First-principles data

* Mg2NiN2 (C2/m), +1.5% biaxial strain in the (001) plane: r2SCAN lowest ω_opt(Γ) (< 0 if imaginary) 140.9 cm-1
* Mg2Cd2SeTe3 (Amm2): r2SCAN lowest ω_opt(Γ) (< 0 if imaginary) 30.84 cm-1, isotropic average of the lattice thermal conductivity tensor at 300 K 5.287 W/m-K, lattice thermal conductivity (κxx + κyy + κzz)/3 at 300 K with one isotope per element 5.431 W/m-K
* MgTlO6I (P312), at 4 GPa: PBEsol lowest ω_opt(Γ) (< 0 if imaginary) 86.21 cm-1
* HP-clinoenstatite magnesium metasilicate, -2.25% (001) biaxial strain, out-of-plane dimension fixed: r2SCAN lowest ω_opt(Γ) (< 0 if imaginary) 171.7 cm-1
* platinum(II) sulfide (P4_2/m): PBEsol lowest ω_opt(Γ) (< 0 if imaginary) 69.89 cm-1
* Hg3S2Se (P-4m2): PBEsol lowest ω_opt(Γ) (< 0 if imaginary) 16.45 cm-1, isotropic average of the lattice thermal conductivity tensor at 300 K 0.826 W/m-K, lattice thermal conductivity perpendicular to the c axis at 300 K 0.865 W/m-K, κL,c(300 K) 0.750 W/m-K, lattice thermal conductivity (κxx + κyy + κzz)/3 at 300 K with one isotope per element 0.828 W/m-K
* MgZn4STe4 (I-4): MACE-MPA-0 (machine-learned potential) lowest ω_opt(Γ) (< 0 if imaginary) 59.15 cm-1
* YRuSi (P-6m2): PET-OMAD-S (machine-learned potential) lowest ω_opt(Γ) (< 0 if imaginary) 117.1 cm-1
* B4NP2As (R3m): r2SCAN lowest ω_opt(Γ) (< 0 if imaginary) 129.6 cm-1
* PdPbF6 (R-3), +1% equibiaxial strain in (0001): PBEsol lowest ω_opt(Γ) (< 0 if imaginary) 84.37 cm-1, average high-frequency dielectric constant 3.950, long-wavelength index of refraction (isotropic average) 1.988
* Sc2CuPd (Fm-3m), lattice fixed to that of Sc2PtPd: PET-MAD-S 1.6 (machine-learned potential) lowest ω_opt(Γ) (< 0 if imaginary) 70.73 cm-1
* PtSe (R3m), +2% equibiaxial strain in (0001): r2SCAN lowest ω_opt(Γ) (< 0 if imaginary) 75.75 cm-1